Calculated properties

At the r²SCAN level, a (100)-oriented surface of cesium fluorosulfonate (CsSO3F) (space group P2_1/c, monoclinic) (terminated by F over O, from the bulk band edges) shows an electron affinity of 0.97 eV. At the HSE level, the (001) surface of Tm(OH)2Cl (space group P21/m) (ending in Cl over H, from the bulk band edges) (remark: 4f levels left out) shows an electron affinity of 2.01 eV. According to HSE, the (010) surface of Na2Cu2ZrS4 (space group C2/m) (ending in Na2Cu2ZrS4 over Na2Cu2ZrS4, from the bulk band edges) has an electron affinity of 3.46 eV. According to r2SCAN+rVV10, the (101) surface of Cu2MgGeTe4 (space group I-42m) (ending in half a plane of Mg over Te, from the bulk band edges) has an electron affinity of 4.76 eV. At the HSE level, the (001) surface of RbSn2Br5 (space group I4/mcm) (ending in half a plane of Sn2Br over 2 Br, from the bulk band edges) shows an electron affinity of 3.32 eV. At the r²SCAN level, a (312)-oriented surface of Rh5Ta4Sb5 (space group I-4, tetragonal) (terminated by Rh over Ta4Rh3Sb4, from the bulk band edges) shows an electron affinity of 3.65 eV. At the HSE level, a (110)-oriented surface of lithiowodginite (Ta3LiO8) (terminated by O over O, from the bulk band edges) shows an electron affinity of 5.19 eV. At the HSE level, a (110)-oriented surface of PtCs2H6 (space group Fm-3m, cubic) (terminated by 2 H over Cs2PtH2, from the bulk band edges) shows an electron affinity of 1.26 eV. According to HSE, the (131) surface of LiLa4CuO8 (space group Cmmm) (ending in half a plane of O over 2 La, from the bulk band edges) has an electron affinity of 3.95 eV. According to r²SCAN, the (311) surface of GaMo4Se8 (space group F-43m) (ending in Se over Se, Ga (out of GaMo) and 2 Mo, from the bulk band edges) has an electron affinity of 4.97 eV. At the r2SCAN+U level, a (010)-oriented surface of MnBaP2O7 (space group P-1, triclinic) (terminated by 2 O over Mn, from the bulk band edges) shows an electron affinity of 1.55 eV. At the HSE level, a (110)-oriented surface of double perovskite barium manganese tungstate (terminated by 2 O over Ba2MnWO2, from the bulk band edges) shows an electron affinity of 2.56 eV. According to r2SCAN+U, a (10-2)-oriented surface of Fe2Na4O5 (space group P2_1/c, monoclinic) (terminated by O over Na, from the bulk band edges) has an electron affinity of 2.17 eV. At the r²SCAN level, a (001)-oriented surface of beryllium sulphide (BeS) (space group P4_2/mnm, tetragonal) (terminated by BeS over BeS, from the bulk band edges) shows an electron affinity of 2.79 eV. According to HSE, the (001) surface of C6H6CuN5 (space group Pmmn) (ending in N over 2 C, 2 N (out of N2H2), 2 H (out of N2H2), Cu, C2H4 and 2 N, from the bulk band edges) has an electron affinity of 2.03 eV. According to r²SCAN, a (11-1)-oriented surface of β-zinc diphosphate (terminated by a half layer of O over a half layer of O and P, from the bulk band edges) has an electron affinity of 4.60 eV. At the r2SCAN+rVV10 level, a (001)-oriented surface of C4H4BrCsN2O3 (space group P2_1/c, monoclinic) (terminated by H over O, from the bulk band edges) shows an electron affinity of 2.58 eV. According to HSE, a (001)-oriented surface of Al2MgBa2As4 (space group C2/m, monoclinic) (terminated by Ba over As, from the bulk band edges) (remark: The ionisation energy lies outside the usual range, so it may be wrong) has an electron affinity of 0.72 eV. According to r²SCAN, a (100)-oriented surface of BST 50/50 (BaSrTi2O6) (space group P4/mmm, tetragonal) (terminated by BaSrO2 over Ti2O4, from the bulk band edges) has an electron affinity of 1.13 eV. At the r²SCAN level, a (10-1)-oriented surface of zirconium titanate (ZrTiO4) (space group P2/c, monoclinic) (terminated by O over ZrTiO2, from the bulk band edges) shows an electron affinity of 3.85 eV. At the r2SCAN+rVV10 level, a (01-12)-oriented surface of sodium hexahydroxostannate(IV) (Na2Sn(OH)6) (space group R-3, rhombohedral) (terminated by H over O and Na, from the bulk band edges) shows an electron affinity of 1.92 eV. At the r²SCAN level, a (20-1)-oriented surface of ZnCu2GeTeS3 (space group Cm, monoclinic) (terminated by Cu2TeS over Ge, from the bulk band edges) shows an electron affinity of 4.92 eV. At the HSE level, a (001)-oriented surface of Mg2BaSe3 (space group Immm, orthorhombic) (terminated by BaSe over Mg, from the bulk band edges) shows an electron affinity of 2.25 eV. According to HSE, the (10-10) surface of Cs2NaC6N9 (space group P63/m) (ending in N over Cs2C2N2, from the bulk band edges) has an electron affinity of 0.57 eV.